{"formula": "Ta2Nb5", "sg": "R-3m", "xc": "PBEsol", "calculated E_gap [eV]": 0.00}